Computed values

compound	space group	system	method	density of states N(E) averaged over approximately E_F ± 0.2 eV [states/eV per atom]
La2Zr3Zn2(11-20) surface	#160	film thickness 10.2 Å	DFT-HSE06	0.842
TaWMo2C4	#156	-	DFT-r2SCAN	0.325